{"formula": "wurtzite ZnO", "sg": "No. 186", "xc": "r2SCAN+D4", "calculated lowest direct band-gap energy E_dir [eV]": 1.234, "observed": "band gap = 3.37 eV (wurtzite)"}
{"formula": "monoclinic GeSi2N4", "sg": "No. 11", "case": "ε_biax = +2% in the (001) plane", "xc": "GLLB-SC", "calculated lowest direct band-gap energy E_dir [eV]": 5.311}
{"formula": "monoclinic Cd5HgS6", "sg": "No. 8", "xc": "PBE0@PBE", "calculated lowest direct band-gap energy E_dir [eV]": 2.419}
{"formula": "monoclinic YSc2AlN4", "sg": "No. 8", "case": "+2% equibiaxial strain in (001), other strain components zero", "xc": "DFT-PBEsol", "calculated lowest direct band-gap energy E_dir [eV]": 1.103}